Simulation summary

At the HSE06+D3(BJ) level, substitutional I on the S site (site 2 of 3) in monoclinic As₂S₅ [C2/c, no. 15] (site fraction 1/20) (remark: doubtful: it includes the strain energy of another functional's geometry) shows a substitution energy E_sub of 0.32 eV.